DFT results

Q: What does r²SCAN give for an O atom (bonded to 2 In and 2 Ga; 2.50 Å from the defect) at interstitial H (charge +1; as a hydroxyl; nearest metals Zn at 2.2 Å, Ga at 2.4 Å, In at 2.7 Å, Ga at 2.8 Å and In at 2.9 Å) in InGaZnO4 with an amorphous structure (remark: such values missed their lab check; a learned potential made the glass)?
A: The ¹⁷O quadrupole coupling constant (C_Q) is -3.74 MHz and the electric field gradient asymmetry parameter is 0.52.